Computed values

When AuSn (P4/mmm) is calculated with LDA, the calculated band gap is 0.00 eV. As measured, AuSn (B8_1, P63/mmc) has a band gap of 0 eV (a metal, no gap).

When Fe2MgNb (Fm-3m) is calculated with PET-OMat-S (machine-learned potential) (remark: doubtful: the cell is unstable against strain in DFT), the bulk modulus B is 135 GPa.

We ran PBEsol+D3(BJ) on MgSe4Zn3 (Cm) (remark: doubtful: it includes the strain energy of another functional's geometry) and found that its formation energy from the elements is -0.71 eV atom⁻¹.

When Bi2O6U (P-3m1) ((0001)-plane biaxial strain: +1%) is calculated with HISS, the calculated band gap is 3.31 eV.

When AgBiS2 (R-3m) is calculated with SevenNet-0 (machine-learned potential), the formation energy from the elements is -0.24 eV atom⁻¹. In the lab, AgBiS2 (phase not stated) shows a formation enthalpy of -118.6 kJ/mol, or -0.3073 eV/atom (298 K, EMF).

We ran HSE06 on CoF6Mn (R-3) (remark: doubtful) and found that its direction-averaged hole mass mh (harmonic mean) is 3.859 m0.

When MnTiW2 (P4/nmm) ((001)-plane biaxial strain: +2.4%) is calculated with LDA, the density of states within about 0.2 eV of the Fermi energy is 0.595 states/eV per atom.

We ran GGA-PBEsol on Cu2InZr5 (I4/mmm) (using the Zr5Cu2Al cell parameters) and found that its calculated band gap is 0.00 eV.